{"compound": "monoclinic ordered Pb₂SnS₁.₅Se₁.₅", "space_group": "Cm, no. 8", "system": "biaxial ε_∥ = -1.5%, (100) plane", "method": "hybrid DFT (HSE06)", "calculated direct gap E_g,dir [eV]": 0.510, "energy relative to the unstrained structure [meV/atom]": 2.224, "average of the two in-plane principal stresses (tension taken as positive) [GPa]": -0.658}
{"compound": "cubic potassium niobate", "system": "under 4 GPa", "method": "DD-r²SCANH", "calculated direct gap E_g,dir [eV]": 4.063}
{"compound": "trigonal ordered In₀.₅Ga₀.₅S₀.₂₅Te₀.₇₅", "space_group": "P3m1, no. 156", "method": "MN12-SX", "calculated direct gap E_g,dir [eV]": 0.768}
{"compound": "NaC", "space_group": "I41/acd", "method": "GW (G₀W₀@HSE06)", "calculated direct gap E_g,dir [eV]": 6.389}